Computed values

Formula	Symmetry	Case	Functional	Surface energy per unit area [J/m^2]
Fe-Co-Al compound Fe5CoAl6	P2/m, #10	(121) surface	r2SCAN	1.91
HfCuSi (hafnium copper silicide)	Pnma, #62	(101) surface	r2SCAN	2.10